- La3Co (Cmcm, orthorhombic): r²SCAN logarithmic volume derivative of the magnetic moment 3.44, bulk modulus −V(∂P/∂V) 23.1 GPa
- Sc5ZrAu6 (Immm, orthorhombic): r²SCAN logarithmic volume derivative of the magnetic moment -0.24, bulk modulus −V(∂P/∂V) 118 GPa
- Sc2Mg3In (Fmmm, orthorhombic): r²SCAN logarithmic volume derivative of the magnetic moment -0.01, bulk modulus −V(∂P/∂V) 53.8 GPa
- AgZnCr4S8 (F-43m, cubic): r²SCAN logarithmic volume derivative of the magnetic moment 0.54, bulk modulus −V(∂P/∂V) 91.1 GPa
- Bi12MnO20 (C2, monoclinic): r2SCAN+U logarithmic volume derivative of the magnetic moment 0.13, bulk modulus −V(∂P/∂V) 55.0 GPa
- MgCrRh4In2 (P4/mmm): r²SCAN logarithmic volume derivative of the magnetic moment 0.86, bulk modulus −V(∂P/∂V) 166 GPa
- Ti3TaSn2 (Cmmm, orthorhombic): r²SCAN logarithmic volume derivative of the magnetic moment 3.80, bulk modulus −V(∂P/∂V) 129 GPa
- CrNi2Rh5 (I4/mmm, tetragonal): r²SCAN logarithmic volume derivative of the magnetic moment 1.92, bulk modulus −V(∂P/∂V) 231 GPa
- Ti2NiIn (P4/mmm, tetragonal): r²SCAN logarithmic volume derivative of the magnetic moment 1.36, bulk modulus −V(∂P/∂V) 121 GPa
- Ti3PdZn2 (Pmmm, orthorhombic): r²SCAN logarithmic volume derivative of the magnetic moment 1.01, bulk modulus −V(∂P/∂V) 128 GPa
- MgFeRuP2 (I-4m2, tetragonal): r²SCAN logarithmic volume derivative of the magnetic moment 7.45, bulk modulus −V(∂P/∂V) 143 GPa
- MnPt5Ga (P4/mmm, tetragonal): r²SCAN logarithmic volume derivative of the magnetic moment 0.32, bulk modulus −V(∂P/∂V) 195 GPa
- Cu3Mn3Te2O16 (Cm, monoclinic): r2SCAN+U logarithmic volume derivative of the magnetic moment 0.29, bulk modulus −V(∂P/∂V) 119 GPa
- MnFe14Ga (Cmmm, orthorhombic): r²SCAN logarithmic volume derivative of the magnetic moment 0.71, bulk modulus −V(∂P/∂V) 152 GPa
- WMnB (Pnma, orthorhombic): r²SCAN logarithmic volume derivative of the magnetic moment 1.57, bulk modulus −V(∂P/∂V) 308 GPa
- V3WFe2 (Cmmm): r²SCAN logarithmic volume derivative of the magnetic moment 2.73, bulk modulus −V(∂P/∂V) 162 GPa